DFT results

Q: What does DFT (r2SCAN) give for InZrY2O (P4/mmm)?
A: The E_f is -1.4 eV/atom.

Task: estimate the r2SCAN+rVV10 result for Ba2IrBiN (P4/mmm).
Answer: E_f -0.8 eV/atom

Q: What does r2SCAN+rVV10 give for Ba6Si2I3Cl (C2/m)?
A: The E_f is -1.4 eV/atom.

Q: What does DFT (r2SCAN) give for AuPt5La8 (I-4)?
A: The E_f is -1.1 eV/atom.

Q: What does DFT (r2SCAN) give for Ba4PoO6 (R-3c)?
A: The E_f is -2.4 eV/atom.

Task: estimate the DFT (r2SCAN) result for Al3PtRu2 (Cmmm).
Answer: E_f -0.9 eV/atom

Q: What does DFT (r2SCAN) give for AuV4C2As (P-6m2)?
A: The E_f is -0.5 eV/atom.

Q: What does DFT (r2SCAN) give for La2Pt4B (P21/m)?
A: The E_f is -1.1 eV/atom.